Computed values

compound; space group; method; 300 K mean free path of conduction electrons [nm]
Co₃Nb₂Si; P6₃/mmc, No. 194; phonons alone in PBEsol, at 300 K; 1.3
CdIn₅O₈; F-43m, No. 216; phonons alone in PBEsol, at 300 K; 14.2
Al₇Sr₂Zn; P4mm, No. 99; phonons alone in PBEsol, at 300 K; 14.4
Sc3Se2S2; C2/m; phonons alone in PBEsol, at 300 K; 9.1